Compound & Space group & Case & Functional & Remark & Result \\
\hline
Ca3SnPb2Te6 & C2/m & - & r2SCAN-L & - & electron effective mass m* 0.16 mₑ \\
As$_3$BaW & C2/m, #12 & at 3 GPa & DFT (LDA) & - & average DOS within approximately ±0.2 eV of the Fermi level 0.355 states/eV per atom \\
titanium nitride iodide & P4/nmm, #129 & - & r2SCAN+D3(BJ) & - & lowest Γ-point phonon frequency excluding acoustic modes (imaginary reported as negative) -64.01 cm⁻¹ \\
MgZnTe2 & Pmn21 & - & SevenNet-l3i5 (machine-learned potential) & - & volume per atom 32 Å^3/atom \\
AgIn$_3$La$_2$ & P3m1, #156 & at 1.5 GPa & MACE-MPA-0 (machine-learned potential) & - & volume per atom 27 Å^3/atom \\
Mg$_2$O$_3$Zn & I4/mmm, #139 & -1.2% uniaxial strain along [110] & G0W0+BSE & - & RI at 589 nm (incl. excitons) 1.860 \\
Li$_5$PS & P4/mmm, #123 & +1.6% uniaxial strain along [001], other dimensions held & DFT (PBEsol) & without LO-TO splitting & highest-frequency Γ mode without LO–TO splitting 474 cm⁻¹ \\
LiPSr & P$\bar{6}$m2, #187 & +2.4% biaxial strain in the (11-20) plane, other dimensions held & AM05 & - & ΔE vs. the undeformed cell 8.455 meV per atom; avg. in-plane stress (+ = tension) 2.362 GPa \\
CaMgGe & P63/mmc & on the lattice of CaZnGe & HISS & doubtful & computed E$_g$ 0.6 eV \\
LaSiTa & P4/nmm, #129 & on the lattice of LaZrSi & DFT (r2SCAN) & - & computed E$_g$ 0.0 eV \\
Cu$_4$YZn$_2$ & I4/mmm, #139 & - & TM & doubtful: it includes the strain energy of another functional's geometry & enthalpy of formation -0.2 eV/atom \\
Al$_4$Co$_5$Pb & P4/mmm, #123 & - & DFT (PBEsol) & without LO-TO splitting & highest-frequency Γ mode without LO–TO splitting 411 cm⁻¹ \\
ordered Hf$_{0.5}$Zr$_{0.5}$RuBi & P$\bar{4}$m2, #115 & on the lattice of HfZrRu2Sb2 & DFT (PBEsol) & - & lowest Γ-point phonon frequency excluding acoustic modes (imaginary reported as negative) 79.24 cm⁻¹ \\
ClCuF$_5$LiSr & P1, #1 & - & TM & - & largest local magnetic moment (spin contribution) 1.065 Bohr magnetons \\
Bi$_4$S$_7$Sn & P$\bar{3}$m1, #164 & -1.2% uniaxial strain along [11-20] & r2SCAN+rVV10 & - & ΔE vs. the undeformed cell 0.867 meV per atom; uniaxial stress (tension positive) -0.895 GPa \\
AlGa$_4$Ni$_6$Sn & I4/mmm, #139 & - & DFT (r2SCAN) & - & volume per atom 12 Å^3/atom \\